Q: What does DFT-r2SCAN give for tetragonal NPdRhSr2 in P4/mmm, No. 123?
A: The states at the Fermi level is 0.37 per eV per atom.

Q: What does DFT-r2SCAN give for Ca2TiPt7P3 in I-4m2?
A: The states at the Fermi level is 0.41 per eV per atom.

Q: What does DFT-r2SCAN give for EuNbO3 in Imma?
A: The magnetisation is 1.23 T and the spin polarisation at Fermi level is 7 %.

Q: What does DFT-r2SCAN give for monoclinic CuLa2O12Se4 in P2_1/c, No. 14?
A: The elastic constant (C46) is -11.4 GPa.

Q: What does DFT-r2SCAN give for monoclinic In20Ni11Tb4 in C2/m, No. 12?
A: The volume is 18.8 Å³ per atom.

Q: What does DFT-r2SCAN give for cubic F6GaLiTl2 in Fm-3m, No. 225?
A: The field gradient Vzz (Li) is 0.00 ×10²¹ V/m², the field gradient Vzz (Tl) is 0.00 ×10²¹ V/m², the field gradient Vzz (Ga) is 0.00 ×10²¹ V/m², the field gradient Vzz (F) is 9.11 ×10²¹ V/m² and the field gradient's asymmetry (F) is 0.00.

Q: What does DFT-r2SCAN give for hexagonal B5F3Ga6O15 in P6_3/m, No. 176?
A: The shear modulus is 80.1 GPa, the Young's modulus is 204 GPa, the Poisson ratio is 0.28, the density is 4.55 g/cm³, the hydrostatic bulk modulus is 152 GPa and the universal anisotropy index is 0.20.

Task: estimate the DFT-HSE06 result for orthorhombic LiScSe4U in Imma, No. 74.
Answer: calculated least direct gap 2.07 eV